Simulation summary

Within rVV10, trigonal SnPtSe4 in P-3m1 (ε_biax = -0.75% in the (0001) plane) is found to have an average DOS within approximately ±0.2 eV of the Fermi level of 0.170 states/eV per atom, a strain-induced change in total energy of 1.025 meV atom⁻¹ and an average in-plane normal stress (+ tensile, − compressive) of -0.915 GPa.